crystal & case & functional & remark & result \\
\hline
In-Ga-Zn oxide (amorphous, 1:1:4 metal atomic ratio) & O atom (bonded to 1 Ga and 3 Zn; 2.85 Å from the defect) at an O vacancy with one H 3.4 Å away (charge -1; as H on metal; the missing O was bonded to 1 Ga and 2 Zn; the metals nearest to the vacant site are Zn at 1.6 Å, Zn at 1.7 Å, Zn at 2.1 Å, Zn at 2.2 Å and Zn at 3.3 Å) & r2SCAN & not checked against measurements; a learned potential made the glass; it may ionize in a larger cell; metals trap two of the electrons, and in HSE06 such forms are almost never as stable as charge +1; includes a lasting rearrangement of the glass; without the cell's charged background, about 0.2 eV higher per unit of positive charge; with the core hole its sign may differ & ΔEB(O 1s, initial state) with respect to the pristine-film O average -0.34 eV; ΔEB(O 1s, initial state) with respect to the same site in the defect-free cell 0.04 eV \\
clean wz-ZnO(10-10) surface & ordered monolayer of the thiol C11H24S (R-SH → RS* + H*, R = undecyl, H* on a surface anion) & optB88-vdW on rev-vdW-DF2 geometries & not checked against measurements; a small difference, which magnifies errors & grafting energy per additional molecule between grafting densities of 2.98 and 3.98 nm⁻² (negative = favourable) -3.0 eV; grafting energy per additional molecule between grafting densities of 3.98 and 4.47 nm⁻² (negative = favourable) -2.2 eV \\